HSE06 gives a vacancy on the silicon sublattice in hafnium silicate (space group I4$_{1}$/amd) (charge +2, spin 2, about Cs symmetry, nucleus: O with 1 Si at 1.86 Å and 2 Hf at 2.28 to 2.30 Å, 4.56 Å from the atom with the most spin, mean of 2 alike) (remark: a lower, rearranged state exists; the state is in doubt) an isotropic hyperfine interaction with the oxygen-17 nucleus of -12.7 MHz, an A$_{dip}$(¹⁷O) (A∥ = A$_{iso}$ + 2A_dip) of -31.6 MHz, an e²qQ/h for ¹⁷O of -13.0 MHz, a quadrupolar asymmetry parameter η$_{Q}$ of 0.35, an integrated spin magnetization in the atom's Voronoi volume of 0.837 electrons and a local s-channel spin population (PAW-sphere projection) of 0.013 electrons.
HSE06 ΔSCF on r2SCAN geometries gives an In atom (with a share of the trapped electrons; neighbours O at 2.08, 2.30, 2.30, 2.37 and 2.51 Å; nearest metal In at 2.72 Å; 4.16 Å from the defect) at interstitial H (charge -1; as a hydroxyl; nearest metals Ga at 2.3 Å, Zn at 2.6 Å, Ga at 2.6 Å, In at 2.8 Å and In at 2.8 Å) in non-crystalline In–Ga–Zn oxide with [In]:[Ga]:[Zn] = 2:1:3 (remark: not checked against measurements; a learned potential made the glass; metals trap two of the electrons, and in HSE06 such forms are almost never as stable as charge +1; includes a lasting rearrangement of the glass; without the cell's charged background, about 0.2 eV higher per unit of positive charge) an In 3d BE shift vs. mean In BE of the defect-free film of -0.33 eV.
PBEsol predicts that the band of the O-C stretch of CH3 bonded to O (mixed with the Si-O stretch of O bonded to C and Si; the higher in wavenumber of 2 such; one mode per cell) at the reacting site after the step O-H* + SiPh(OMe)3 → O-SiPh(OMe)2* + MeOH on a-SiO$_{2}$ surface at a coverage of 4.1 OH/nm² (cell covering 1.5 square nanometres) (remark: one small patch, and a learned potential made the glass; the product may have lower forms) has an average length of the bonds undergoing the stretching vibration of 1.423 Å.
r2SCAN+rVV10 gives a surface O atom (bonded to 2 Hf; accepting an H bond from N; 0.7 Å below the adsorbate-free surface's top heavy atom) beside reacted Ta(NtBu)(NEt2)3 (turned into C16H40N4Ta (with H from the slab, on O)) on hydroxylated monoclinic HfO2(-111), with 2.3 terminal OH and 2.3 bridging OH per nm² (coverage 0.57 per nm²) (remark: other products may be lower) a smallest bond length d(O–Hf) of 1.97 Å, a largest bonded O–Hf distance of 2.02 Å and a H-to-acceptor distance in the hydrogen bond received from nitrogen of 1.68 Å.
ωB97X-D3(BJ) gives the gas-phase ligand exchange Cu(P(CH3)3)(acac) + Al(CH3)3 → Cu(P(CH3)3)(CH3) + Al(acac)(CH3)2 (acac: acetylacetonate) a d(Cu–C) of the new bond in the first product of 1.94 Å, a MBO of the newly formed Cu–C bond in product 1 of 1.05, a partial atomic charge (Hirshfeld) on Cu in product 1 of 0.18 e, an Al-O bond length in the second product (bond formed by the reaction) of 1.85 Å, an Al–O Mayer bond order in the second product (new bond) of 1.34 and a net charge on Al in the second product from Hirshfeld population analysis of 0.50 e.
r²SCAN predicts that an In atom (with a share of the trapped electrons; neighbours O at 2.20, 2.21, 2.28, 2.36 and 2.38 Å; nearest metal In at 2.85 Å; 2.12 Å from the defect) at an O vacancy holding one H (charge -1; as H on metal; the missing O was bonded to 2 In and 2 Zn; nearest metals In at 2.0 Å, Zn at 2.0 Å, In at 2.1 Å, Zn at 2.3 Å and Ga at 3.4 Å) in amorphous In-Ga-Zn oxide (In:Ga:Zn = 2:1:2) (remark: not checked against measurements; a learned potential made the glass; it may ionize in a larger cell; metals trap two of the electrons, and in HSE06 such forms are almost never as stable as charge +1; without the cell's charged background, about 0.2 eV higher per unit of positive charge; with the core hole its sign may differ) has an initial-state contribution to the In 1s binding energy shift from the average over In atoms in the defect-free film of 0.30 eV and a defect-induced initial-state shift in the In 1s binding energy of the same atom of 0.29 eV.
PBE0-D3(BJ)/SMD//B3LYP-D4 gives the reaction of Si(OH)$_{2}$(CH$_{3}$)$_{2}$ with HF in water to give CH$_{4}$ and SiF(OH)$_{2}$(CH$_{3}$) (solutes in molecular (undissociated) form, 1 M in pure water, implicit solvation only) (remark: checked against only a few measurements; the continuum hydrates HF too weakly) a free energy of reaction ΔG$_{r}$ (T = 25 °C) of -137.0 kJ mol⁻¹.
LAK on r2SCAN geometries predicts that an H atom (neighbours Zn at 1.73 Å (which has 3 O), In at 1.92 Å (5 O); nearest O at 2.58 and 2.60 Å) at interstitial H (charge -1; as H on metal; nearest metals Zn at 1.7 Å, In at 1.9 Å, In at 3.1 Å, Zn at 3.2 Å and In at 3.2 Å) in amorphous In-Ga-Zn oxide (In:Ga:Zn = 4:1:1) (remark: such values missed their lab check, which had only other elements; a learned potential made the glass; usually not the lowest form at this charge) has a NQCC C_Q for ²H of 0.052 MHz and a η$_{Q}$ of 0.34.